With r2SCAN meta-GGA, we obtain for WAl2 (Cmcm) (at 1.5 GPa) a volume per atom of 14.9 A^3/atom.
With LDA (VWN), we obtain for hexagonal MnAu5 (P-62m) (6 GPa) a magnetic moment per atom of 0.70 μB per atom.
Calculations on rhombohedral Hg2Zn3S2Te3 (R3m) with Stillinger-Weber (force field) yield a volume per atom of 26.7 A^3/atom.
With MS1, we obtain for tetragonal PbZn4SSe4 (I-4m2) (remark: doubtful: it includes the strain energy of another functional's geometry) a formation energy per atom of -0.58 eV/atom.
With DFT-LDA, we obtain for trigonal Pt3TeSSe4 (P3m1) (biaxial ε_∥ = +2%, (0001) plane) a density of electronic states g(E) within roughly 0.2 eV on either side of the Fermi level of 0.338 states/eV per atom.
Calculations on tetragonal In2Y6Ga3Si (I4mm) with HSE12+SOC yield a theoretical VBM–CBM gap of 0.00 eV.
In experiments on BeS (F-43m), the band gap is 5.5 eV. With r²SCAN+rVV10, we obtain for tetragonal BeS (beryllium monosulfide) (P42/mnm) a theoretical VBM–CBM gap of 3.66 eV.
With DFT (PBEsol), we obtain for monoclinic InGa3P2Sb2 (Pm) (uniaxial strain ε = -1.5% along [100]) a volume per atom of 25.0 A^3/atom.